{"formula": "gaseous InH3(NMe3)", "case": "name: trihydrido(trimethylamine)indium", "xc": "B2GP-PLYP-D3(BJ)//ωB97X-D3(BJ)", "remark": "not checked against measurements", "vertical ionisation energy (VIE) [eV]": 9.36, "adiabatic ionization energy (cation is a weakly bound complex of fragments) [eV]": 8.37}
{"formula": "transition state of the second step of aqueous silicon–nitrogen bond cleavage by HF in the silicon nitride model compound Si(NH2)2(OH)–NHSiH3", "case": "3 further explicit waters, etchant at 1 mol/L, associative path; at this point: H transfer", "xc": "B3LYP-D4/C-PCM", "silicon–nitrogen separation along the bond to the leaving group [angstrom]": 1.735, "magnitude of the unstable-mode frequency [cm⁻¹]": 78}
{"formula": "gas-phase reaction SiH3(OMe) → SiH2 + MeOH", "xc": "r²SCAN-D4//PBE0-D3(BJ)", "remark": "not checked against measurements; the saddle lies below the separated products", "one-step activation enthalpy at 298 K [kJ mol⁻¹]": 300.2}
{"formula": "gaseous La(NH2)3", "case": "name: triamidolanthanum", "xc": "ωB97M-V//ωB97X-D3(BJ)", "E(cation, optimized) − E(cation, neutral geometry) [eV]": -0.79}
{"formula": "gaseous BCl(NH3)", "case": "name: amminechloroboron", "xc": "ωB97M-V//ωB97X-D3(BJ)", "remark": "not checked against measurements; the ion is at best metastable", "vertical electron detachment energy of the weakly bound anionic fragment complex [eV]": 1.64}
{"formula": "diffusion of the Si vacancy along the coincidence interface of Si-terminated NiSi2(111) with Ti-terminated TiN(111)", "case": "coincidence-site match of 7:12 surface cells, θ = 10.9°, TiN strain -2.8%, -2.8%", "xc": "PBEsol", "remark": "the same calculation in r2SCAN missed its lab check; an idealized interface", "migration energy barrier in the [-101] direction [eV]": 1.36, "migration energy barrier in the [1-21] direction [eV]": 1.36, "migration barrier along the easiest direction, referenced to bulk [eV]": 0.11, "migration barrier in the easiest direction minus the bulk's, plus the segregation energy [eV]": 0.15}
{"formula": "a-SiO2 (4.1 OH/nm²)", "case": "reaction O-H* + MoCl5 → O-MoCl4* + HCl at a full inhibitor layer of CF3COOH (bound by CF3COOH + OH* → C2O2F3* + H2O; 3.4 per nm²), 1.45 nm² supercell", "xc": "r²SCAN+rVV10", "remark": "not checked against measurements; a higher saddle may lie on the way; one patch of a glass that a learned potential made; the slab has a lower form", "TS energy relative to separated reactants [eV]": 1.74, "reaction barrier from the adsorbed state [eV]": 2.42, "transition-state destabilization by the inhibitor (positive if raised), inhibited minus uninhibited surface at their respective best sites [eV]": 2.15}
{"formula": "4H-SiC", "case": "boron at the silicon position neighboring a silicon vacancy defect (B_Si–Vac_Si), in the energetically most favorable arrangement on its migration route", "xc": "HSE06", "remark": "a rival form or path lies close; not checked against measurements", "relaxation volume of the defect with charge 0 [Å³]": -13.8}